Computed values

initially clean Ge(100)-p(2×2) with buckled dimers after adsorption of 6.3 S atoms per nm², removal of one surface atom as Ge(g), 1.28 nm² cell
functional: rev-vdW-DF2//r2SCAN+rVV10
remark: not checked against measurements; a rebuilt layer, which a real surface needn't reach; an upper bound
energy cost of removal at the easiest site found, with any ligands abstracted from the surface: 4.44 eV